## Ruddlesden-Popper La2CoO4 (I4/mmm), without spin polarization
PBE results
a-axis length: 3.860 Å
lattice constant c: 12.42 Å
ρ: 7.189 g/cm³
mean nearest-neighbour distance: 2.119 Å

## TiSi (Cmmm), +3% biaxial strain in the (001) plane
PET-OMAD-S (machine-learned potential) results
average volume per atom: 14.6 Å³ per atom